Computed values

[hybrid DFT (HSE06)] Ti4CN [I-4m2]: DOS near E_F (about ±0.2 eV) = 0.353 states/eV per atom
[DFT (PBEsol)] rhombohedral GaCo3Sc2 [No. 166], under an applied pressure of 2.5 GPa: DOS near E_F (about ±0.2 eV) = 1.193 states/eV per atom
[hybrid DFT (HSE06)] tetragonal TiYPO [No. 129]: DOS near E_F (about ±0.2 eV) = 0.324 states/eV per atom
[r2SCAN+rVV10] tetragonal RuNiSrGe2 [No. 119], (001) biaxial strain, ε = -3%: DOS near E_F (about ±0.2 eV) = 0.305 states/eV per atom, strain energy per atom = 18.46 meV/atom, half-trace of the in-plane stress tensor (compression negative) = -5.273 GPa
[hybrid DFT (HSE06)] cubic Zr3TaC4 [No. 221]: DOS near E_F (about ±0.2 eV) = 0.151 states/eV per atom
[TPSS] VSi [P213]: DOS near E_F (about ±0.2 eV) = 0.487 states/eV per atom
[r2SCAN+rVV10] tetragonal CuNiZrSi2 [No. 119], [100] axis strained uniaxially by +1.2%: DOS near E_F (about ±0.2 eV) = 0.262 states/eV per atom
[DFT (r2SCAN)] V4N2AsSb [P-6m2], on the lattice of Ti4N2AsSb: DOS near E_F (about ±0.2 eV) = 1.004 states/eV per atom
[DFT (PBEsol)] hexagonal WH [No. 194], (0001) biaxial strain, ε = -4.5%: DOS near E_F (about ±0.2 eV) = 0.407 states/eV per atom, mean Fermi velocity ⟨v_F⟩ = 5.046 10⁵ m/s, strain energy per atom = 73.32 meV/atom, half-trace of the in-plane stress tensor (compression negative) = -31.96 GPa
[SCAN] tetragonal AlPtRhTi [No. 119] (remark: doubtful: the average over energy may be far from the value at the Fermi level itself, and can even change the other way): DOS near E_F (about ±0.2 eV) = 0.274 states/eV per atom
[DFT-LDA] orthorhombic PdV [No. 51], uniaxial [100] strain of +1.5%, laterally clamped: DOS near E_F (about ±0.2 eV) = 1.266 states/eV per atom, mean Fermi velocity ⟨v_F⟩ = 2.695 10⁵ m/s
[r2SCAN-L] Au2In2SnSb [R3m]: DOS near E_F (about ±0.2 eV) = 0.367 states/eV per atom
[DFT (r2SCAN)] Heusler AlNi2V: DOS near E_F (about ±0.2 eV) = 0.830 states/eV per atom, mean Fermi velocity ⟨v_F⟩ = 2.567 10⁵ m/s
[DFT (PBEsol)] rhombohedral Ga2ZnLa [No. 166]: DOS near E_F (about ±0.2 eV) = 0.370 states/eV per atom, mean Fermi velocity ⟨v_F⟩ = 5.775 10⁵ m/s, G_Hill = 43.47 GPa, E_VRH = 108.9 GPa, elastic tensor component C11 = 141.3 GPa, elastic tensor component C12 = 42.82 GPa
[hybrid DFT (HSE06)] tetragonal NbTiHfC3 [No. 107]: DOS near E_F (about ±0.2 eV) = 0.190 states/eV per atom
[BEEF-vdW] Al2B [P-3m1]: DOS near E_F (about ±0.2 eV) = 0.419 states/eV per atom, mean Fermi velocity ⟨v_F⟩ = 8.871 10⁵ m/s
[LAK] tetragonal InZnY2 [No. 123], [001] axis strained uniaxially by -1.2%: DOS near E_F (about ±0.2 eV) = 0.605 states/eV per atom, mean Fermi velocity ⟨v_F⟩ = 4.002 10⁵ m/s, strain energy per atom = 0.766 meV/atom, uniaxial stress (tension positive) = -0.660 GPa
[r2SCAN+D3(BJ)] trigonal Sn2SSeTe2 [No. 156], (0001) biaxial strain, ε = -1%: DOS near E_F (about ±0.2 eV) = 0.202 states/eV per atom, strain energy per atom = 2.012 meV/atom, half-trace of the in-plane stress tensor (compression negative) = -1.066 GPa
[PBEsol+SOC] hexagonal SnTi6Te2 [No. 189]: DOS near E_F (about ±0.2 eV) = 1.315 states/eV per atom, maximum local spin moment = 0.186 μ_B, maximum magnitude of the site-projected orbital moment = 0.010 μ_B
[hybrid DFT (HSE06)] trigonal In3Pd2 [No. 164], [0001] axis strained uniaxially by -2.4%: DOS near E_F (about ±0.2 eV) = 0.224 states/eV per atom, strain energy per atom = 7.223 meV/atom, uniaxial stress (tension positive) = -5.333 GPa
[r2SCAN+SOC] In4N2PSb [Cm]: DOS near E_F (about ±0.2 eV) = 0.153 states/eV per atom
[DFT (PBEsol)] tetragonal RuRhTa2 [No. 123]: DOS near E_F (about ±0.2 eV) = 1.025 states/eV per atom, G_Hill = 68.99 GPa, E_VRH = 190.3 GPa, elastic tensor component C11 = 353.8 GPa, elastic tensor component C12 = 205.1 GPa, elastic tensor component C13 = 212.9 GPa
[DFT (PBEsol)] rhombohedral AlNb2C [No. 166], (0001) biaxial strain, ε = +3%: DOS near E_F (about ±0.2 eV) = 0.484 states/eV per atom, mean Fermi velocity ⟨v_F⟩ = 4.509 10⁵ m/s, strain energy per atom = 25.77 meV/atom, half-trace of the in-plane stress tensor (compression negative) = 8.990 GPa
[DFT-LDA] orthorhombic InAg2 [No. 63], (001) biaxial strain, ε = +1.5%: DOS near E_F (about ±0.2 eV) = 0.272 states/eV per atom